crystal  space group  system  functional  FF_top [%]
In3GaP4  P-43m  thickness: 1500, lifetime: 10  a simulation of the tandem cell  86